Computed values

formula	system	functional	remark	root-mean-square width of the entire electron spin resonance spectrum arising from indium, gallium and hydrogen hyperfine interactions [mT]	rms width of the whole ESR spectrum from In, Ga and H hyperfine coupling with the dominant nucleus omitted [mT]	spin PR (fraction of the ~170-atom supercell)
a-InGaZnO4	O vacancy holding one H (charge 0; as H on metal; the missing O was bonded to 1 In, 1 Ga and 1 Zn; nearest metals Ga at 1.8 Å, In at 2.0 Å, Zn at 2.5 Å, Zn at 2.8 Å and Ga at 3.6 Å)	LAK on r²SCAN geometries	not checked against measurements; a learned potential made the glass; it may ionize in a larger cell; this form is never the stable one in HSE06	617.6	14.7	0.028